- Ba2RhPtSn4 in Amm2, No. 38: DFT-r2SCAN states at the Fermi level 0.41 per eV per atom
- Li3YBi2Se6 in C2/m, No. 12: DFT-r2SCAN electrons per atom (filled shells, Y 4d) 1.7, electrons per atom (filled shells, Bi 6s) 2.0, band centre from the valence band top (filled shells, Bi 6s) -10.08 eV, electrons per atom (filled shells, Bi 6p) 2.2, electrons per atom (filled shells, Se 4p) 4.8, band centre from the valence band top (filled shells, Se 4p) -2.09 eV
- Rb2PbZnF6 in Fm-3m: r²SCAN shifted to the HSE06 gap onset of direct absorption at 10 per μm 6.30 eV, direct absorption at 589 nm 0.00 per μm, efficiency of an ideal solar cell 0.5 μm thick by direct absorption 0.0 %
- Ca5CuZn4 in P4/mmm, No. 123: DFT-r2SCAN colour CIELAB (L*) 75, colour CIELAB (a*) 1, colour CIELAB (b*) -4, colour CIELAB (C*) 5
- Sr2RhHfO6 in Fm-3m, No. 225: DFT-r2SCAN magnetisation 0.090 T, spin polarisation at Fermi level -100 %
- MoN2F5 in Immm, No. 71: r²SCAN+U+rVV10 formation energy -1.9 eV/atom
- YMg4Rh in Pmma, No. 51: DFT-r2SCAN absorption of a small sphere in water (400 to 700 nm) 22 μm²/μm³, absorption of a small sphere in water (700 to 1350 nm) 5.0 μm²/μm³
- BaCo4Sn12 in Im-3, No. 204: DFT-r2SCAN field gradient's asymmetry (Sn) 0.85
- Y6Ga2Al in P-62m: DFT-r2SCAN volume 27 Å³/atom
- BiSbTe in Pnma: r²SCAN+rVV10 states at the Fermi level per eV per atom of its element (Bi 6s) 0.001, states at the Fermi level per eV per atom of its element (Bi 6p) 0.014, states at the Fermi level per eV per atom of its element (Sb 5s) 0.003, states at the Fermi level per eV per atom of its element (Sb 5p) 0.023, states at the Fermi level per eV per atom of its element (Te 5s) 0.001, states at the Fermi level per eV per atom of its element (Te 5p) 0.014
- Sc2MgTiO in P4/mmm, No. 123: DFT-r2SCAN magnetic moment 0.0 μB/atom
- Cs2NaCeBr6 in Fm-3m, No. 225: r²SCAN+U mean Bader basin volume (Cs) 43.5 Å³, mean Bader basin volume (Na) 9.2 Å³, mean Bader basin volume (Ce) 20.4 Å³, mean Bader basin volume (Br) 44.1 Å³
- Sc2RhSn6 in Cmmm: DFT-r2SCAN nearest neighbours (Rh–Sn) 2.72 Å, nearest neighbours (Sn–Sn) 2.94 Å, nearest neighbours (Sc–Sn) 3.09 Å
- CoCr3Te8 in C2/m, No. 12: r²SCAN+rVV10 mean Bader basin volume (Co) 12.2 Å³, mean Bader basin volume (Cr) 12.0 Å³, mean Bader basin volume (Te) 31.8 Å³
- RbLiPuTe3 in Cmcm, No. 63: r²SCAN+rVV10 quadrupole coupling size (Li) 0.041 MHz, highest NQR line (Li) 0.022 MHz
- La3Au3Sb4 in I-43d, No. 220: r²SCAN with spin–orbit coupling valence spin splitting 7 meV, conduction spin splitting 0.00 meV